r2SCAN+rVV10 run on single Cr adatom at a close-packed step of Cu(100) finished: nearest-neighbor Cu distance at the step foot = 2.57 Å, AIM atomic charge at the step's foot = 0.57 e, absolute Hirshfeld spin magnetic moment at the base of the step = 4.37 μB